crystal & symmetry & system & method & remark & result \\
\hline
bare Pnma-NiSi(010) (shortest cell edge along b) & - & surface Ni atom (bonded to 6 Si, and to Hf of the adsorbate; 1.3 Å below the adsorbate-free surface's top heavy atom; one of 2 alike) beside reacted HfI4 (split into HfI2 (on Ni and Si), I (on Ni) and I (on Si)), at a coverage of 0.89/nm² & r2SCAN ΔSCF on r2SCAN+rVV10 geometries & its lab check passed, but had no case like this; the thin slab distorts; the surface is metastable, as it has a lower form; other products may be lower & Ni 2p3/2 CLS relative to the substrate component -0.56 eV; Ni 2p3/2 BE shift from the substrate line (initial-state part only) -0.46 eV; screening component of the substrate-referenced nickel 2p3/2 binding-energy shift -0.10 eV \\
ordered In₀.₅Ga₀.₅As & - & knocked-on indium atom, CuAu-ordered zinc blende, PKA bonded to 4 As, 144-atom supercell, 0 K, recoil ≈3° off [001], 50° from the nearest bond direction, impact parameter 2.0 Å to the As atom 1.7 Å ahead, single trajectory at E_PKA = 18.8 eV & PBEsol on r2SCAN geometries & not checked against measurements & trajectory's peak potential energy above that of the defect-free crystal 12.18 eV \\
In-Zn-O in the amorphous phase (In:Zn at. ratio 1:5) & - & O atom (bonded to 4 Zn; 3.06 Å from the defect) (the higher in coupling of 2 such) at an O vacancy holding one H (charge -1; as H on metal; the missing O was bonded to 2 In and 2 Zn; nearest metals Zn at 1.8 Å, Zn at 2.0 Å, In at 2.3 Å, In at 2.7 Å and Zn at 3.4 Å) & r2SCAN meta-GGA & such values missed their lab check; a learned potential made the glass; it may ionize in a larger cell; metals trap two of the electrons, and in HSE06 such forms are almost never as stable as charge +1 & C_Q (e²qQ/h) of ¹⁷O -0.66 MHz; EFG asymmetry parameter η 0.27 \\
formation of cyclo[CCCHCHCHCH]* and H* from cyclo[CCHCHCHCHCH]* on the Pt(111) facet & - & - & rev-vdW-DF2 & this method missed its lab check & activation barrier relative to the adsorbed reactant 0.84 eV \\
aqueous cleavage of the Si-O bond of Si-OH at a bridgehead of the cage Si(OSiH2O)3SiH (a cluster model of SiO2) by water & - & microsolvated by 3 additional waters, in pure water, associative channel & LC-ωPBE-D3(BJ)/SMD//B3LYP-D4 & this method missed its lab check & Δ‡G at 25 °C (greatest increase from the reactants or any preceding local minimum) 83.7 kJ/mol; common logarithm of the transition-state theory (TST) rate per bond per second in pure water at 25 °C -1.9 \\
C & Fd-3m & Se on C's site, net spin 0 μB at charge +2 and 1 μB at charge +1 & DD-r2SCAN & the carrier changes its orbital on the way; such barriers missed their lab check, and real ones can be far lower & nonradiative electron capture barrier in the Marcus approximation, charge state +2 before capture 1.59 eV; hole capture barrier from Marcus theory (initial charge state +1) 2.43 eV \\
α-Al2O3 & R-3c & Au on Al's site, charge -1, spin 1/2, about C1 symmetry, nucleus: O with 3 Al at 1.81 to 1.93 Å and 1 Au at 2.05 Å, 2.05 Å from the atom with the most spin & r2SCAN on HSE06 geometries & in a test radical the isotropic part was over 25% off the all-electron value & isotropic hyperfine parameter a for ¹⁷O -48.2 MHz; anisotropic ¹⁷O hyperfine coupling constant b (A∥ = a + 2b) -20.5 MHz \\
TaN (WC prototype), (101̄1) twin boundary, O interstitial & - & one segregated atom for every 0.90 nm² of boundary & r2SCAN meta-GGA & not checked against measurements & segregation energy at the most stable site, relative to an interstitial site in bulk TaN (negative = favourable) -3.23 eV \\
gas-phase formation of Ru(NH₂)₂Cl₂ and HCl from Ru(NH₂)Cl₃ and NH₃ by protonolysis & - & - & ωB97X-D3(BJ) & - & d(Ru–N) of the new bond in the first product 1.82 Å; Ru–N Mayer bond order in the first product (new bond) 1.22; Hirshfeld charge q(Ru) in the first product 0.57 e; new H–Cl bond length in the second product 1.28 Å; Mayer bond order (MBO) of the newly formed H–Cl bond in the second product 0.99 \\
SiC & F4̄3m & Ni dopant on the Si sublattice at the C-core Lomer dislocation (pure edge), Burgers vector 1/2⟨110⟩, line along ⟨110⟩, glide plane (001), core structure: 5/7 ring, one defect per 12.3 Å of line & r2SCAN meta-GGA & the crystal between the cell's cores is strongly sheared & dNN(Ni), bulk, q = -1 1.98 Å; Löwdin partial charge of Ni in the bulk for the -1 charge state 1.12 e; local magnetic moment of Ni in the bulk host, charge state -1 (Hirshfeld partitioning) 1.56 Bohr magnetons \\
GaSb & F4̄3m & O substituting for Sb at the Sb core of a 90° Shockley partial, Burgers vector 1/6⟨112⟩, line along ⟨110⟩, glide plane (111), core structure: glide set, with the double-period reconstruction, one defect per 17.3 Å of line & HSE06 on r2SCAN geometries & the same calculation in r2SCAN missed its lab check in Si; includes the potential of a charged line, which depends on the cell; an electronic state is unsure & defect–dislocation interaction energy at defect charge q = -1, with attraction counted as positive 1.94 eV \\
Ru₃₆Ta₅₄C₁₀ in amorphous form & - & amorphized by a melt-quench cycle & r2SCAN on PBEsol geometries & a learned potential made the glass & g(EF) 0.66 states/(eV atom) \\
one adsorbed Cl atom on the bare (110) surface of GaAs & - & - & HSE06//r2SCAN+rVV10 & the same calculation in r2SCAN+rVV10 missed its lab check on barriers; the program warned about an electronic state & activation energy for adatom hopping along the easiest direction 0.554 eV; activation energy for adatom hopping in the second easiest direction 0.937 eV \\
solid Ir(C5Me5)(cod) & - & molecular solid, P21/c, 4 f.u. per primitive cell, assumed isostructural with the cobalt analogue & rev-vdW-DF2 & this method missed its lab check on differences between like compounds; melting and decomposition are ignored; this method overstates metal-organics' vapor pressures, on average over tenfold; this functional's sublimation energies depend on the pseudopotentials & decadic logarithm of the saturation pressure p_sat in Pa at 25 °C -2.3; decadic logarithm of the saturation pressure p_sat in Pa at 75 °C 0.4; decadic logarithm of the saturation pressure p_sat in Pa at 125 °C 2.4; decadic logarithm of the saturation pressure p_sat in Pa at 175 °C 3.9; temperature for a sublimation pressure of 1 Torr 392 K \\
amorphous In-Ga-Zn oxide (In:Ga:Zn = 3:1:1) & - & Zn atom (with a share of the trapped electrons; neighbours O at 1.98 and 1.99 Å; nearest metal In at 2.55 Å; 5.41 Å from the defect) at interstitial H (charge -1; as a hydroxyl; nearest metals Ga at 2.5 Å, In at 2.7 Å, Ga at 2.7 Å, In at 2.9 Å and Ga at 3.1 Å) & r2SCAN meta-GGA & such values missed their lab check; a learned potential made the glass; it may ionize in a larger cell; metals trap two of the electrons, and in HSE06 such forms are almost never as stable as charge +1; includes a lasting rearrangement of the glass & ⁶⁷Zn NMR quadrupolar coupling parameter C_Q 32.9 MHz; EFG asymmetry parameter η 0.14 \\
gas-phase reaction HfCp2Cl2 + Si(NH2)4 → Hf(NH2)CpCl2 + Si(NH2)3(cyclo[CHCHCHCHCH]) & - & second reactant: a molecular model of an amino group; surface modeled: silicon nitride & ωB97X-D3(BJ) & - & molar reaction entropy ΔrS at T = 298 K and p = 1 bar 54.3 J/(mol K); zero-point vibrational energy contribution to the heat of reaction -10.7 kJ/mol \\
monoclinic HfO₂ & - & defect pair of an oxygen self-interstitial and substitutional tungsten on the hafnium site (Oᵢ–W(Hf)), charge -1, spin 1/2, about C1 symmetry, nucleus: Hf with 7 O at 2.03 to 2.32 Å, 3.4 Å from the atom with the most spin, mean of 2 alike & DD-PBE0 on HSE06 geometries & hardly checked against measurements for such a metal; the isotropic part lacks core polarization & A_iso(¹⁷⁷Hf) 11.0 MHz; ¹⁷⁷Hf dipolar HFC A_dip (A∥ = A_iso + 2A_dip) 0.50 MHz \\
bare Ni(111) surface & - & ordered monolayer of the phosphonic acid C18H39O3P (R-PO(OH)2 → RPO3* + H2, R = octadecyl) & rev-vdW-DF2 & not checked against measurements; a small difference, which magnifies errors & ΔE_rxn per additional molecule for a coverage change from 3.21 to 3.85 nm⁻² (exothermic if negative) 0.0 eV; ΔE_rxn per additional molecule for a coverage change from 3.85 to 4.81 nm⁻² (exothermic if negative) -3.4 eV \\
SiH₂I₂ on GaN(0001) with the top Ga atoms 75% NH₂- and 25% NH₃-covered & - & molecular adsorbate, areal density 0.95 nm⁻² & RPBE-D3//r2SCAN+rVV10 & not checked against measurements; the slab has an unscreened polarization field & adsorption energy (negative if bound) -0.44 eV \\
Ga-Zn-O in the amorphous phase (Ga:Zn at. ratio 5:1) & - & O atom (bonded to 2 Ga and 2 Zn; to 2 Ga and 1 Zn without the defect; 2.91 Å from the defect) at interstitial H (charge -1; as H on metal; nearest metals Ga at 1.7 Å, Zn at 1.7 Å, Ga at 3.0 Å, Ga at 3.1 Å and Ga at 3.2 Å) & r2SCAN meta-GGA & not checked against measurements; a learned potential made the glass; usually not the lowest form at this charge; includes a lasting rearrangement of the glass; without the cell's charged background, about 0.2 eV higher per unit of positive charge; with the core hole its sign may differ & initial-state O 1s core-level shift (CLS) from the mean O binding energy in the defect-free film -0.45 eV; initial-state chemical shift of the O 1s XPS binding energy from the same atom's defect-free value -0.20 eV \\
Al7BN8 & Cm & Ce on Al's site, an ordered alloy, on the 4b site with 4 N neighbours at a mean 1.90 Å, in the growth that favours it most, with chemical potentials relative to the elements of -1.63 eV for Ce and -1.45 eV for Al & r2SCAN with HSE06 band edges & the host itself is unstable; the chemical potentials are unsure; not converged with the cell's size; not checked against measurements & energy of defect formation with the Fermi level at the gap centre 2.36 eV \\
2H-AlN & - & substitutional titanium on the aluminum site (Ti(Al)), charge q = 0, spin moment 1 μB, n_def = 1×10²⁰ cm⁻³, orientationally averaged & HSE06 (partly with r2SCAN force constants) + T-matrix and Boltzmann transport & the same calculation in r2SCAN missed its lab check; leaves out scattering by the defect's spin or reorientation & κL at 200 K 239 W/m·K \\
α-cristobalite SiO2(101) with 4.9 single silanols per nm² & - & etch step (*O)TiF3 + H2O(g) → *OH + TiF3(OH)(g) (H2O breaking the last Ti-O back bond; once the site has reacted with 2 HF; Ti in place of the reacting Si atom; the site also has a dative bond to *OH), 1.63 nm² cell & r2SCAN+rVV10 & - & outward dipole difference per cell, μ_final − μ_initial, between the surfaces after and before the step, with any gaseous product desorbed 0.10 e Å \\
diamond cubic Si & Fd3̄m & defect pair of a substitutional tellurium impurity and a substitutional indium impurity (Te(Si)–In(Si)), spin magnetic moments of 0 and 1 μB in charge states +1 and 0, respectively & HSE06 hybrid DFT & depends on the cell's size; such values missed their lab check & photoluminescence linewidth at 0 K for recombination of a valence-band hole with the defect in charge state 0 0.06 eV \\